First-principles data

RbScSnBr6 [P312] | r2SCAN+rVV10 | electron effective mass for density of states calculations 25 m_e | effective density of states in the conduction band at 300 K 3.2e+21 per cm³ | energy distance from the lowest conduction band to the next 0.00 eV | valence-band hole effective mass 6.5 m_e | hole density-of-states effective mass 6.8 m_e | N$_v$ at 300 K 4.5e+20 per cm³
Ca2AsP [R3m] | r2SCAN+rVV10 | electron effective mass m* 0.26 m_e